Crystal  Symmetry  System  Method  Remark  Result
monoclinic ordered MgSe₀.₇₅Te₀.₂₅  Cm, #8  Sb(Se) (site 1 of 3), -1.5% biaxial strain in the (001) plane ({10-11} of the parent hexagonal lattice), 8.33% Sb doping  PBE+D3  -  calculated max. energy gap near E_F 1.362 eV; calculated E_gap (HOMO-LUMO) 0.130 eV
monoclinic W₃VGe₂Si₆  C2/m, #12  Ga(Si) (next to 1 Ge, 4 Si, 3 V and 2 W), site fraction 1/18  r2SCAN  -  near-Fermi-level density of states (DOS, window half-width ≈ 0.4 eV) 0.267 states/eV per atom
orthorhombic SiC (carborundum)  Imm2, #44  neutral Cᵢ, C-rich chemical potentials, 32 atoms per supercell, biaxial ε_∥ = -3% in (110)  RPBE  doubtful: it includes the strain energy of another functional's geometry  E_f 7.56 eV
orthorhombic HgCdPb₆Se₂Te₆  Imm2, #44  -  PBEsol  -  V/N 31.7 Å³ per atom